Simulation summary

[LDA+U] NaFeO6I (P312), (11-20) surface, 10.0 Å film: maximum atom-resolved spin moment = 3.764 μ_B
[r²SCAN+SOC] Au4In2SnSb (I4/mmm), Ga substituting for Sn, 1 in 4 (remark: doubtful: it includes the strain energy of another functional's geometry): substitutional energy = -0.06 eV
[HSE06 hybrid DFT] Ge₇S₃Se₄ (Cm), neutral S-site vacancy (site 1 of 3), relative to the pure elements, supercell of 42 atoms (remark: doubtful: it includes the strain energy of another functional's geometry): formation enthalpy = 1.92 eV
[r2SCAN meta-GGA] Cr₂AgS₄(001) (C2/m), film thickness 5.3 Å (remark: doubtful): maximum atom-resolved spin moment = 0.539 μ_B
[TPSS] CrSi2-type tantalum digermanide: DOS within ~0.4 eV of EF = 0.319 states/eV per atom
[r2SCAN meta-GGA] Ba4SrCa3 (P4/mmm), neutral Ba vacancy, 32-atom cell: average outward displacement of the defect's nearest neighbors = -0.283 angstrom, maximum host-atom displacement = 0.481 angstrom
[DFT (PBEsol)] Ti₃C₂N (C2/m), substitutional Hf impurity at the Ti site (site 2 of 2), substitution level 1/15: substitutional energy = 0.29 eV
[r2SCAN meta-GGA] MgIn₂GeO₆ (R3), neutral O-site vacancy (site 1 of 2), 40-atom supercell: calculated largest eigenvalue gap in the neighborhood of the Fermi level = 1.745 eV, calculated HOMO-LUMO gap = 1.745 eV
[DFT (PBEsol)] NaCd₂InS₄ (I4̄2m), neutral Na-on-In antisite defect, 32-atom supercell (remark: doubtful: the moment doesn't fit the electron count, so bands are partly filled on this k-mesh): net spin magnetisation per cell = 1.888 μ_B, maximum atom-resolved spin moment = 0.232 μ_B
[r²SCAN+SOC] Ti₄Pt₃ (R3̄), neutral Ti-site vacancy (site 2 of 3), 28-atom cell, Ti-rich growth conditions (remark: doubtful: it includes the strain energy of another functional's geometry): formation enthalpy = 1.56 eV
[HSE06 hybrid DFT] Cs₂Rh₂NiS₄, (110)-oriented film, approximately 8 Å thick, indexed in the ordered unit cell, with Te on the outermost S sites (remark: doubtful): EA = 3.44 eV
[r²SCAN+rVV10] HfZr₂Pt₂NiAl₃ (Amm2): calculated band gap Eg = 0.00 eV